DFT results

Within DFT (PBEsol), tetragonal ordered Ga0.25Al0.75S (I-42m, No. 121) (P = 2.5 GPa) is found to have a calculated VBM–CBM gap of 0.00 eV.

Within DFT (PBEsol), cubic BaTiO3 (Pm-3m) (-2% biaxial strain in the (111) plane) is found to have a strain energy of 13.24 meV/atom and an average in-plane stress (σxx + σyy)/2 (tensile > 0) of -8.738 GPa.

fluorite-type CoSi2 (Fm-3m) (-3% uniaxial strain along [111]) was studied in PW91, where its DOS within ~0.2 eV of EF equals 0.354 states/eV per atom, its average Fermi velocity equals 7.176 10⁵ m/s and its tension-positive uniaxial stress equals -7.633 GPa.

tetragonal IrAl6 (I4/mmm, No. 139) was studied in LDA (VWN), where its DOS within ~0.2 eV of EF equals 0.344 states/eV per atom.